At the GGA-PBEsol level, the band of the symmetric Mo-Cl stretch of Cl bonded to Mo (one mode per cell) at the reacting site before the step O-MoCl4* + SiH4 → O-MoHCl3* + SiH3Cl (earlier: MoCl5 binds at O-H and loses Cl as HCl) on hydroxylated α-cristobalite SiO2(101) (single silanols, 4.9 OH/nm²) (1.6 nm² cell) (remark: such values missed their lab check in r2SCAN+rVV10) shows a harmonic vibrational frequency of 403 cm-1.
According to rev-vdW-DF2, the band of the Mo-O stretch of O bonded to Mo and Si (mixed with the Si-O stretch of O bonded to Mo and Si; one mode per cell) at the reacting site after the step O-H* + MoO2Cl2 → O-MoO2Cl* + HCl on (2×1)-reconstructed Si(100) surface with each dimer capped by one OH and one H and all OH on the same side of the row (1.2 nm² cell) (remark: the product may have lower forms) has a harmonic vibrational frequency of 529 cm-1.